Ba2FeNbO6 [P4/mmm], +2.4% shear strain between [100] and [001]; DFT-PBE; ⟨d$_{NN}$⟩: 2.151 Å; minimum distance from O to its nearest neighbors: 1.972 Å; longest O bond length in the first coordination shell: 2.016 Å
Sn3STe2 [P-3m1], on the lattice of Pb3STe2; DFT-PBE; ⟨d$_{NN}$⟩: 3.157 Å; ⟨d$_{NN}$⟩ (Sn site, 6-fold coordination): 3.192 Å
titanium orthosilicate (TiSiO$_4$) [C2, monoclinic], on the lattice of SnSiO4; DFT-PBE; ⟨d$_{NN}$⟩: 1.674 Å; ⟨d$_{NN}$⟩ (Ti site, 4-fold coordination): 1.813 Å
SnSSe, sheet, on the lattice of PtSSe; DFT-PBEsol; ⟨d$_{NN}$⟩: 2.595 Å; vertical distance between the top and bottom atoms: 3.132 Å; ⟨d$_{NN}$⟩ (Sn site, 6-fold coordination): 2.610 Å